Computed values

Formula	Space group	System	Theory	Result
calcium zinc gallium germanide (Ca2Zn3GaGe4)	C222, no. 21	substitutional Hg impurity at the Zn site (4-fold site), 1 in 9	r²SCAN-L	density of states within about 0.4 eV of the Fermi level 0.219 states/eV per atom
Ti-Cu-Al compound Ti4Cu3Al	P4mm, no. 99	substitutional Nb impurity at the Ti site (site 2 of 4), 1 in 16	r2SCAN meta-GGA	density of states within about 0.4 eV of the Fermi level 0.535 states/eV per atom
calcium tungsten boride (CaW2B6)	Immm, no. 71	-	HSE06 hybrid DFT	density of states within about 0.4 eV of the Fermi level 0.232 states/eV per atom
lanthanum iridium gallium silicide (La2Ir4GaSi3)	C222, no. 21	substitutional Gd impurity at the La site, 1 in 6	HSE06 hybrid DFT	density of states within about 0.4 eV of the Fermi level 0.430 states/eV per atom; spin polarisation near the Fermi level -0.79 %; net spin moment of the cell 7.438 μB; largest spin moment on one atom 7.139 μB
AlB2-type zirconium boride	-	substitutional Ru impurity at the Zr site, 1 in 8	BLYP	density of states within about 0.4 eV of the Fermi level 0.241 states/eV per atom
Sr2Pd4PAs3	P-4m2	Ge substituting for As (5-fold site), 1 in 12	vdW-DF2	density of states within about 0.4 eV of the Fermi level 0.547 states/eV per atom
W-Al compound WAl12	Im-3, no. 204	substitutional Pb impurity at the W site, 1 in 4	DFT (PBEsol)	density of states within about 0.4 eV of the Fermi level 0.318 states/eV per atom
Ru-Co compound Ru2Co	P-3m1, no. 164	substitutional Pd impurity at the Ru site, 1 in 18	r²SCAN+rVV10	density of states within about 0.4 eV of the Fermi level 1.123 states/eV per atom; spin polarisation near the Fermi level -16.13 %; largest spin moment on one atom 2.005 μB